Simulation summary

| Crystal | Symmetry | Case | Method | Remark | Result | measured |
|---|---|---|---|---|---|---|
| V₂Se₃ | P2₁/m, no. 11 | - | DFT-PBEsol | - | formation energy from the elements -0.8 eV per atom | - |
| V₂In | I4/mmm, no. 139 | - | DFT (LDA) | - | electronic density of states near the Fermi level (within about 0.2 eV) 0.743 states/eV per atom; Fermi velocity averaged over the Fermi surface 3.325 10⁵ m/s | - |
| GdNi3PdIn | R3m | - | DFT-r2SCAN | - | V/N 15 Å^3/atom | - |
| V₅Al₃(100) slab | I4/mmm, no. 139 | film thickness 9.1 Å | HISS | - | work function 4.4 eV | - |
| Sc₂S₃ | P3̄m1, no. 164 | atomically thin sheet, 2L | evGW0@r²SCAN | - | calculated band gap 3.8 eV | bulk Sc2S3 (Fddd): band gap 2.8 eV |
| Mn₂Ge(100) slab | I4/mmm, no. 139 | film thickness 8.8 Å | DFT-PBEsol | - | electronic density of states near the Fermi level (within about 0.2 eV) 0.818 states/eV per atom; spin polarization near the Fermi level 3.90 %; max. atomic spin moment m_s 3.297 μ_B | - |
| cubic Rb₂TiF₆ | - | neutral native Ti interstitial, 36-atom supercell | r²SCAN+D3(BJ)-ATM | - | cell spin magnetic moment 4 μ_B | - |
| SrLa₃Zn₂ | P4/mmm, no. 123 | substitutional Cu on the Zn site, 1-in-8 replacement | BEEF-vdW | doubtful: it includes the strain energy of another functional's geometry | substitution energy E_sub 0.4 eV | - |
| Cd₂HgSeTe₂ | C2, no. 5 | substitutional P on the Te site, 1-in-8 replacement | DFT-PBEsol | - | calculated widest DOS gap near the Fermi level E_F 0.250 eV; calculated gap between the highest occupied and lowest unoccupied levels 0.000 eV | - |
| Rb₄CaCdSn₂ | C2/m, no. 12 | - | WC | doubtful: it includes the strain energy of another functional's geometry | energy relative to the composition-weighted average of Rb₂CdSn and Rb₂CaSn in their Cmcm forms -24.31 meV per atom | - |
| ScZrPSe | R3m | (11-20) surface, 3.7 Å film | r²SCAN+rVV10 | - | electronic density of states near the Fermi level (within about 0.2 eV) 0.816 states/eV per atom | - |
| AuIn₂Sn₂Sb(112̄0) slab | R3̄m, no. 166 | film thickness 10.7 Å | r²SCAN+SOC | - | surface formation energy 0.3 J/m^2 | - |
| Ga₂S₂Te | I4₁md, no. 109 | substitutional Pd on the Ga site, 1-in-12 replacement | DFT-r2SCAN | - | cell spin magnetic moment 1.001 μ_B; max. atomic spin moment m_s 0.370 μ_B | - |
| In₆P₅As | P4̄m2, no. 115 | substitutional S on the P site (site 2 of 3), 1-in-10 replacement | DFT-r2SCAN | - | substitution energy E_sub 0.3 eV | - |
| Cs3KAu2P2 | Pm | neutral Au-on-K antisite, 32-atom cell, from the pure elements | DFT-r2SCAN | - | formation enthalpy 1.1 eV | - |
| Ca2Pd2Ge | C2/c | (100) surface, 9.4 Å film | DFT-r2SCAN | - | calculated band gap 0.0 eV | - |